DFT (PBEsol) run on PdW2N3 (P-6m2) finished: shear modulus = 131 GPa, Young's modulus = 346 GPa
r2SCAN meta-GGA run on TiRuIrGa (F-43m) finished: net magnetization = 0.00 μB per atom
r²SCAN+U run on calcium vanadium molybdenum oxide (Ca6VMo5O24) (#2) finished: V/N = 12.9 A^3/atom
HSE06 hybrid DFT run on Si10C10F (#164) finished: calculated smallest direct gap = 3.78 eV
r2SCAN meta-GGA run on double perovskite Ca3WO6, (11-1)-oriented surface finished: γ_surf = 1.19 J m-2
r²SCAN+rVV10 run on LiCuZn2Ga2Si6S6 (#12) finished: average surface energy of the equilibrium crystal shape = 0.61 J m-2, fractional area of the dominant set of symmetry-equivalent faces on the Wulff polyhedron = 60 %, equilibrium morphology flatness = 2.85, elongation of the Wulff polyhedron = 1.11, sphericity (Wulff construction) = 0.74, energy of formation for a particle 5 nanometres in size = -0.479 eV/atom
r2SCAN meta-GGA run on TiPt6Sn (P4/mmm) finished: shear modulus = 79 GPa, Young's modulus = 214 GPa
r2SCAN meta-GGA run on full-Heusler Fe2TaAl (#225), (111)-oriented surface, NSP calculation (remark: may be polar) finished: γ_surf = 3.82 J m-2